DFT results

formula & space group & case & method & remark & result \\
\hline
single phosphorus atom on the (10$\bar{1}$0) face of ruthenium & - & - & r2SCAN+rVV10 & this method missed its lab check on barriers; the slab's magnetism may be an artefact & lowest hopping diffusion barrier 0.694 eV \\
a-InGaZnO (In:Ga:Zn = 3:2:1) & - & Ga atom (neighbours O at 1.86, 1.88, 1.94 and 2.10 Å; H at 1.63 Å; nearest metal Zn at 3.12 Å; 1.63 Å from the defect) at an O vacancy holding one H (charge +1; as H on metal; the missing O was bonded to 1 In, 2 Ga and 1 Zn; nearest metals Ga at 1.8 Å, In at 2.0 Å, Ga at 2.6 Å, Zn at 3.1 Å and Ga at 3.2 Å) & HSE06 ΔSCF on r2SCAN geometries & not checked against measurements; a learned potential made the glass; without the cell's charged background, about 0.2 eV higher per unit of positive charge & Ga 2p core-level binding energy shift relative to the Ga average in the defect-free film 0.00 eV \\
the gas-phase protolysis Sn(CH3)4 + CH3SH → Sn(CH3S)(CH3)3 + CH4 & - & - & ωB97X-D3(BJ) & - & reaction entropy ΔS$_{r}$ (298 K, 1 bar) -7.5 J/(mol K); ΔZPVE from reactants to products 4.6 kJ/mol \\
zinc blende gallium monophosphide & F$\bar{4}$3m, #216 & O$_\text{P}$–Mg$_\text{Ga}$ complex, 0 charge state, C_3v configuration & PBEsol at r2SCAN's lattice & the cell may be too small & Mg–O bond length at the defect (64-site supercell, single k-point) 2.091 Å \\